Calculated properties

The 11 O atoms (those within 4 Å of the defect) at an O vacancy (charge 0; the missing O was bonded to 3 In; nearest metals In at 1.6 Å, In at 2.0 Å, In at 2.3 Å, In at 3.6 Å and In at 3.6 Å) in non-crystalline In-Zn oxide of metal composition In:Zn = 2:1 was studied in r2SCAN (remark: not checked against measurements; a learned potential made the glass; it may ionize in a larger cell), where its mean initial-state O 1s binding-energy shift (relative to the same atoms without the defect) equals 0.05 eV. The 19 O atoms (those within 4 Å of the defect) at an O vacancy holding one H (charge -1; as H on metal; the missing O was bonded to 3 In and 1 Zn; nearest metals Ga at 1.7 Å, In at 1.7 Å, In at 2.5 Å, In at 2.9 Å and Zn at 3.2 Å) in amorphous InGaZnO_x (In/Ga/Zn molar ratio 4/1/1) was studied in r2SCAN (remark: not checked against measurements; a learned potential made the glass; metals trap two of the electrons, and in HSE06 such forms are almost never as stable as charge +1; without the cell's charged background, about 0.2 eV higher per unit of positive charge), where its mean initial-state O 1s binding-energy shift (relative to the same atoms without the defect) equals -0.06 eV. Within PBEsol on r²SCAN geometries, the model's 16 O atoms bonded to three Zr and one Ti in the amorphous ZrO2 in a stack of TiN(001)/a-ZrO2/TiN(001) MIM structure (remark: atoms' shifts narrowly missed their lab check; one small model of the interface; the stack has a lower, rebuilt form; the shift's zero is unsure by a few tenths of an eV) is found to have a mean initial-state O 1s binding-energy shift (relative to the mean line 3 to 5.5 Å from the metal in the amorphous ZrO2) of 0.39 eV, a lowest initial-state O 1s binding-energy shift (relative to the mean line 3 to 5.5 Å from the metal in the amorphous ZrO2) of 0.12 eV and a highest initial-state O 1s binding-energy shift (relative to the mean line 3 to 5.5 Å from the metal in the amorphous ZrO2) of 0.67 eV. The 10 O atoms (those within 4 Å of the defect) at an O vacancy (charge 0; the missing O was bonded to 3 Ga; nearest metals Ga at 1.5 Å, Ga at 1.6 Å, Ga at 2.3 Å, In at 3.1 Å and Ga at 3.4 Å) in non-crystalline In-Ga oxide of metal composition In:Ga = 1:5 was studied in r2SCAN (remark: not checked against measurements; a learned potential made the glass), where its mean initial-state O 1s binding-energy shift (relative to the same atoms without the defect) equals 0.11 eV. Within r2SCAN, the 12 O atoms (those within 4 Å of the defect) at an O vacancy (charge +2; the missing O was bonded to 2 In, 1 Ga and 1 Zn; nearest metals In at 2.3 Å, Zn at 2.5 Å, In at 3.0 Å, Ga at 3.3 Å and Ga at 3.4 Å) in a-InGaZnO4 obtained at a quenching rate of 270 K ps⁻¹ (remark: not checked against measurements; a learned potential made the glass; includes a lasting rearrangement of the glass; without the cell's charged background, about 0.2 eV higher per unit of positive charge) is found to have a mean initial-state O 1s binding-energy shift (relative to the same atoms without the defect) of 0.11 eV. Within r2SCAN, the 13 O atoms (those within 4 Å of the defect) at an O vacancy holding one H (charge +1; as H on metal; the missing O was bonded to 2 In and 1 Ga; nearest metals Ga at 1.6 Å, In at 2.1 Å, In at 2.9 Å, In at 3.1 Å and Ga at 3.2 Å) in amorphous In-Ga-Zn oxide (In:Ga:Zn = 4:2:3) (remark: not checked against measurements; a learned potential made the glass; without the cell's charged background, about 0.2 eV higher per unit of positive charge) is found to have a mean initial-state O 1s binding-energy shift (relative to the same atoms without the defect) of -0.11 eV. The 13 non-hydroxyl O atoms (those within 4 Å of the defect) at interstitial H (charge +1; as a hydroxyl; nearest metals Zn at 2.3 Å, Ga at 2.5 Å, Zn at 2.5 Å, In at 2.6 Å and Zn at 2.9 Å) in amorphous InGaZnO_x (In/Ga/Zn molar ratio 1/1/4) was studied in r2SCAN (remark: not checked against measurements; a learned potential made the glass; includes a lasting rearrangement of the glass; without the cell's charged background, about 0.2 eV higher per unit of positive charge), where its mean initial-state O 1s binding-energy shift (relative to the same atoms without the defect) equals 0.16 eV. The 13 O atoms (those within 4 Å of the defect) at an O vacancy holding two H (charge 0; as two H on metals; the missing O was bonded to 1 In and 2 Ga; nearest metals Ga at 1.9 Å, Ga at 2.0 Å, In at 2.2 Å, In at 3.5 Å and Ga at 3.7 Å) in amorphous In-Ga oxide (In:Ga = 1:1) was studied in r2SCAN (remark: not checked against measurements; a learned potential made the glass), where its mean initial-state O 1s binding-energy shift (relative to the same atoms without the defect) equals 0.00 eV. The 13 O atoms (those within 4 Å of the defect) at an O vacancy holding one H (charge +1; as H on metal; the missing O was bonded to 2 In and 1 Ga; nearest metals In at 2.0 Å, In at 2.1 Å, Ga at 3.0 Å, In at 3.3 Å and Zn at 3.3 Å) in amorphous InGaZnO_x (In/Ga/Zn molar ratio 1/2/1) was studied in r2SCAN (remark: not checked against measurements; a learned potential made the glass; without the cell's charged background, about 0.2 eV higher per unit of positive charge), where its mean initial-state O 1s binding-energy shift (relative to the same atoms without the defect) equals 0.08 eV. The model's 5 O atoms bonded to two Hf and one Mo in the monoclinic HfO2(010) in a stack of Mo(110)/m-HfO2(010)/Mo(110) stack with 5.6 extra O atoms per nm² was studied in PBEsol on r²SCAN geometries (remark: atoms' shifts narrowly missed their lab check; one small model of the interface; the shift's zero is unsure by a few tenths of an eV), where its mean initial-state O 1s binding-energy shift (relative to the mean line 3 to 5.5 Å from the metal in the monoclinic HfO2(010)) equals -0.28 eV, its lowest initial-state O 1s binding-energy shift (relative to the mean line 3 to 5.5 Å from the metal in the monoclinic HfO2(010)) equals -0.48 eV and its highest initial-state O 1s binding-energy shift (relative to the mean line 3 to 5.5 Å from the metal in the monoclinic HfO2(010)) equals -0.05 eV. Within PBEsol on HSE06 geometries, the model's 5 O atoms bonded to two Hf in the amorphous HfO2 in a stack of dielectric stack of HfO2 on nitrided SiO2 on the (001) surface of silicon (remark: atoms' shifts narrowly missed their lab check; one small model of the interface; includes this model's interface dipole) is found to have a mean initial-state O 1s binding-energy shift (relative to the mean line inside the amorphous SiO2 on the channel's upper face) of -0.64 eV, a lowest initial-state O 1s binding-energy shift (relative to the mean line inside the amorphous SiO2 on the channel's upper face) of -0.87 eV and a highest initial-state O 1s binding-energy shift (relative to the mean line inside the amorphous SiO2 on the channel's upper face) of -0.43 eV. Within PBEsol on HSE06 geometries, the model's 4 O atoms bonded to two Ga, one In and one Zn in the amorphous InGa3Zn2O8 in a stack of a-Al2O3 on a-InGa3Zn2O8 (remark: atoms' shifts narrowly missed their lab check; one small model of the interface) is found to have a mean initial-state O 1s binding-energy shift (relative to the mean line inside the amorphous InGa3Zn2O8) of 0.18 eV, a lowest initial-state O 1s binding-energy shift (relative to the mean line inside the amorphous InGa3Zn2O8) of -0.28 eV and a highest initial-state O 1s binding-energy shift (relative to the mean line inside the amorphous InGa3Zn2O8) of 0.60 eV.